Calculated properties

Ag2CuBi (P3m1) by SCAN -> density of electronic states g(E) within roughly 0.2 eV on either side of the Fermi level 0.358 states/eV per atom
F₂HTl (P4/mmm, No. 123) by PBEsol -> density of electronic states g(E) within roughly 0.2 eV on either side of the Fermi level 0.093 states/eV per atom
KInOSe (Pmm2), -2.4% uniaxial strain along [100] by LAK -> density of electronic states g(E) within roughly 0.2 eV on either side of the Fermi level 0.093 states/eV per atom
C₄MoNbTi₂ (P2/m, No. 10) by PBE -> density of electronic states g(E) within roughly 0.2 eV on either side of the Fermi level 0.379 states/eV per atom
C₃NZr₄ (R3̄m, No. 166), -1.5% equibiaxial strain in (0001) by revTPSS -> density of electronic states g(E) within roughly 0.2 eV on either side of the Fermi level 0.177 states/eV per atom
AgBGe (P6₃/mmc, No. 194) by BLYP (remark: doubtful: it relaxed to a cell whose proportions differ from the given one's by over 8%) -> density of electronic states g(E) within roughly 0.2 eV on either side of the Fermi level 0.229 states/eV per atom
LiMgPt₄ (P6̄, No. 174) by PBE -> density of electronic states g(E) within roughly 0.2 eV on either side of the Fermi level 0.461 states/eV per atom
CuAgIn5Sn (P4mm) by PBEsol (remark: doubtful) -> density of electronic states g(E) within roughly 0.2 eV on either side of the Fermi level 0.348 states/eV per atom
tungsten triselenide (Pm3̄m, No. 221) by AM05 -> density of electronic states g(E) within roughly 0.2 eV on either side of the Fermi level 0.678 states/eV per atom, Fermi velocity averaged over the Fermi surface 6.148 10⁵ m/s
Sn4C3Ge (P-4m2) by PBE+D3(BJ) -> density of electronic states g(E) within roughly 0.2 eV on either side of the Fermi level 0.128 states/eV per atom
Co₄NiPtRu₂ (P2/m, No. 10), +3% equibiaxial strain in (010) by LDA -> density of electronic states g(E) within roughly 0.2 eV on either side of the Fermi level 1.594 states/eV per atom, degree of spin polarisation around EF -23.70 %, maximum site-projected spin moment 1.689 μB
fluorite-type CoSi2 (Fm-3m) by PBE -> density of electronic states g(E) within roughly 0.2 eV on either side of the Fermi level 0.339 states/eV per atom, Fermi velocity averaged over the Fermi surface 7.556 10⁵ m/s
ordered Hg₀.₅Cd₀.₅Se₀.₅Te₀.₅ (Amm2, No. 38) by PBE+D3 -> density of electronic states g(E) within roughly 0.2 eV on either side of the Fermi level 0.232 states/eV per atom, Fermi velocity averaged over the Fermi surface 7.334 10⁵ m/s
Pt2Si3C3Sn2 (P3m1) by optB88-vdW -> density of electronic states g(E) within roughly 0.2 eV on either side of the Fermi level 0.289 states/eV per atom
B2 RuTi (Pm3̄m, No. 221), +1.6% biaxial strain in (110), no Poisson relaxation by LDA -> density of electronic states g(E) within roughly 0.2 eV on either side of the Fermi level 0.278 states/eV per atom, Fermi velocity averaged over the Fermi surface 6.369 10⁵ m/s
NbSTe₂Y₂ (P3̄m1, No. 164), in the Y₂SbTe₂S lattice by r2SCAN -> density of electronic states g(E) within roughly 0.2 eV on either side of the Fermi level 0.878 states/eV per atom